Task: estimate the optB88-vdW result for Ca4N2HI (space group R-3m, #166).
Answer: reciprocal of the direction-averaged inverse hole effective mass 0.687 mₑ

Task: estimate the WC result for Li7O2Cl3 (space group I4/mmm, #139) (remark: doubtful).
Answer: reciprocal of the direction-averaged inverse hole effective mass 1.637 mₑ

Task: estimate the HLE17 result for V2YLaO8 (space group I-4m2, #119) (remark: doubtful).
Answer: reciprocal of the direction-averaged inverse hole effective mass 4.911 mₑ

Q: What does r²SCAN+rVV10 give for Zr3Pb4O10 (space group I4/mmm, #139)?
A: The reciprocal of the direction-averaged inverse hole effective mass is 0.614 mₑ.

Q: What does PBEsol+D3(BJ) give for ordered BeCd0.25Zn0.75S2 (space group P3m1, #156)?
A: The reciprocal of the direction-averaged inverse hole effective mass is 0.727 mₑ.

Task: estimate the r²SCAN result for ZnCd2S2Te (space group Imm2, #44) (remark: doubtful).
Answer: reciprocal of the direction-averaged inverse hole effective mass 0.298 mₑ

Q: What does GGA-PBEsol give for SnHfGe2O8 (space group I-4, #82) (remark: doubtful)?
A: The reciprocal of the direction-averaged inverse hole effective mass is 4.632 mₑ.

Task: estimate the mBJ result for AlGaInSb3 (space group P3m1, #156).
Answer: reciprocal of the direction-averaged inverse hole effective mass 0.127 mₑ

Task: estimate the mTASK result for Cd2Mg5O7 (space group R3m).
Answer: reciprocal of the direction-averaged inverse hole effective mass 1.376 mₑ

Task: estimate the GGA-PBEsol result for SrGeTa2O8 (space group C2/m, #12) (remark: doubtful: two programs disagree under PBEsol).
Answer: reciprocal of the direction-averaged inverse hole effective mass 1.697 mₑ

Q: What does GGA-PBEsol give for AuNa3C4N4 (space group R3c, #161)?
A: The reciprocal of the direction-averaged inverse hole effective mass is 4.481 mₑ, the G_VRH is 5.60 GPa, the E_Hill is 15.45 GPa, the elastic stiffness c11 is 31.77 GPa and the elastic stiffness c12 is 19.08 GPa.

Q: What does WC give for InAg2BS4 (space group I-4, #82)?
A: The reciprocal of the direction-averaged inverse hole effective mass is 0.708 mₑ.

Task: estimate the LDA result for ordered Cs0.5Rb0.5CdP (space group P4mm, #99).
Answer: reciprocal of the direction-averaged inverse hole effective mass 0.418 mₑ

Q: What does rMS-RPBEl give for Al5Sb3Te3 (space group Pmm2, #25)?
A: The reciprocal of the direction-averaged inverse hole effective mass is 0.792 mₑ.

Q: What does GGA-PBEsol give for Al2CO (space group I-42d)?
A: The reciprocal of the direction-averaged inverse hole effective mass is 1.274 mₑ, the G_VRH is 77.97 GPa, the E_Hill is 201.2 GPa, the E − E(R-3m) is 42.90 meV atom⁻¹ and the ν_VRH is 0.290.

Task: estimate the LAK result for Ag2CdGeS2Se2 (space group Fmm2) (remark: doubtful).
Answer: reciprocal of the direction-averaged inverse hole effective mass 0.382 mₑ

Task: estimate the r²SCAN result for AgAlSiS4 (space group I-4).
Answer: reciprocal of the direction-averaged inverse hole effective mass 1.038 mₑ, G_VRH 22.97 GPa, E_Hill 58.67 GPa, elastic stiffness c11 66.43 GPa and elastic stiffness c12 24.87 GPa

Task: estimate the r²SCAN result for Pb2K2Se3 (space group C2/m, #12) (remark: doubtful).
Answer: reciprocal of the direction-averaged inverse hole effective mass 0.513 mₑ

Task: estimate the MVS result for GaInS3 (space group P21/m, #11) (remark: doubtful).
Answer: reciprocal of the direction-averaged inverse hole effective mass 1.620 mₑ

Q: What does r²SCAN give for ZnSiSe3 (space group R-3) (remark: doubtful)?
A: The reciprocal of the direction-averaged inverse hole effective mass is 0.369 mₑ.

Q: What does GLLB-SC give for ordered Ga0.5Al0.5N (space group P3m1, #156) (at 6 GPa)?
A: The reciprocal of the direction-averaged inverse hole effective mass is 0.773 mₑ.

Task: estimate the r²SCAN result for BiK2IO6 (space group Fm-3m, #225) (remark: doubtful: two programs disagree under PBEsol).
Answer: reciprocal of the direction-averaged inverse hole effective mass 0.621 mₑ

Q: What does rVV10 give for ordered W0.5Mo0.5Se0.25S1.75 (space group P1, #1)?
A: The reciprocal of the direction-averaged inverse hole effective mass is 0.759 mₑ, the G_VRH is 35.86 GPa, the E_Hill is 88.94 GPa, the ω_max(Γ) of the simulation cell is 423.3 cm^-1, the mixing energy relative to WMoSe4 and WMoS4 in the Cm structure is 1.545 meV atom⁻¹ and the ν_VRH is 0.240.

Task: estimate the LDA result for Cd2BaO3 (space group Immm, #71) (remark: doubtful).
Answer: reciprocal of the direction-averaged inverse hole effective mass 0.796 mₑ

Task: estimate the HSE result for BiCsSTe (space group R3m, #160) (remark: doubtful).
Answer: reciprocal of the direction-averaged inverse hole effective mass 0.658 mₑ

Task: estimate the optB88-vdW result for CaAl2As2 (space group R-3m).
Answer: reciprocal of the direction-averaged inverse hole effective mass 0.168 mₑ

Q: What does r²SCAN+D3(BJ) give for AuPS2 (space group Pm, #6) (remark: doubtful)?
A: The reciprocal of the direction-averaged inverse hole effective mass is 0.820 mₑ.

Task: estimate the HSE result for Sn4Se5S3 (space group Cm) (remark: doubtful).
Answer: reciprocal of the direction-averaged inverse hole effective mass 0.706 mₑ

Q: What does AM05 give for ordered SrSn2Te0.5S2.5 (space group C2, #5) (remark: doubtful)?
A: The reciprocal of the direction-averaged inverse hole effective mass is 0.159 mₑ.

Task: estimate the r²SCAN+rVV10 result for ordered Zn2Si0.5Ge0.5O4 (space group F-43m, #216).
Answer: reciprocal of the direction-averaged inverse hole effective mass 1.191 mₑ

Task: estimate the mTASK result for ordered PbS0.8Se0.2 (space group C2/m, #12) (remark: doubtful).
Answer: reciprocal of the direction-averaged inverse hole effective mass 0.174 mₑ

Q: What does r²SCAN+D3(BJ)-ATM give for Ga3BP4 (space group R3m, #160)?
A: The reciprocal of the direction-averaged inverse hole effective mass is 0.237 mₑ.